DFT results

At the r²SCAN level, AgCuB2S4 [I-4, No. 82] (biaxially strained by +2.4% in the (100) plane, cell otherwise fixed) (remark: without LO-TO splitting) shows a highest Γ-point phonon frequency of 614 cm^-1.
At the r²SCAN level, CsIrS2 [R3m] shows an electron effective mass of 0.50 mₑ.
At the r²SCAN level, SnCdK2S4 [I-42m, No. 121] (ε_biax = +1% in the (110) plane) shows a V/N of 26.1 Å3/atom.
At the PBEsol level, Sr5BaO6 [P-62m, No. 189] shows an average high-frequency dielectric constant of 4.127, a direction-averaged n(0) of 2.031 and a birefringence (n_e − n_o) of 0.049.
At the PET-OMat-S (machine-learned potential) level, Y2Se3 [C2/m, No. 12] (biaxially strained by +3% in the (001) plane, cell otherwise fixed) shows a strain-induced change in total energy of 15.34 meV per atom and an average in-plane stress (σ_xx + σ_yy)/2 (tensile > 0) of 2.618 GPa.
At the r²SCAN level, AlW2C [P6_3/mmc, No. 194] (ε_biax = -2.25% in the (10-10) plane) shows a frequency of the lowest Γ-point optical mode (negative values denote imaginary frequencies) of 61.49 cm^-1.
According to PBEsol, In2WSbO8 [Cmmm, No. 65] (remark: without LO-TO splitting) has a highest Γ-point phonon frequency of 792 cm^-1.
According to Stillinger-Weber (force field), Zn3S2Se [R3m, No. 160] (ε_biax = +4.5% in the (0001) plane) has a V/N of 21.9 Å3/atom.
According to PBEsol, ordered Ca0.2Sr0.8 [R-3m, No. 166] (remark: doubtful) has a phonon-induced electrical resistivity parallel to the basal plane at room temperature of 38.34 μΩ-cm, a c-axis resistivity due to electron-phonon scattering at room temperature of 36.23 μΩ-cm, an EPC constant λ of 0.193 and an electron mean free path (EMFP) at room temperature of 14.08 nm.
At the GAM level, Zr2TiRh9 [P-3m1] shows an enthalpy of formation of -0.59 eV/atom.
According to PET-OMat-S+D3(BJ) (machine-learned potential), GaAsSSe3 [P1, No. 1] has a V/N of 24.8 Å3/atom.
According to PBEsol, IrCdRbI4Cl2 [C2, No. 5] has an enthalpy of formation of -0.87 eV/atom.
According to r²SCAN, Sc3S4 [I4/mmm, No. 139] (ε_biax = +1.6% in the (100) plane) has a V/N of 20.2 Å3/atom.
According to HSE06, CuAgIn4 [P4/mmm] (on the lattice of AuAgIn4) has a calculated energy band gap of 0.00 eV.
At the HSE06 level, Pb3ZnS2Se2 [Pmm2, No. 25] shows an electron effective mass of 0.15 mₑ.
According to r²SCAN, Sr2ScAlO6 [Fm-3m] has a V/N of 12.2 Å3/atom.